First-principles data

| Crystal | Symmetry | Theory | Electron effective mass m* [m_0] |
|---|---|---|---|
| Ag$_{2}$GeS$_{3}$ | Cc | r²SCAN | 0.14 |